According to r2SCAN+rVV10, LaBaTe₄ (space group C2/m) has a DOS at E_F with SOC of 0.37 per eV per atom.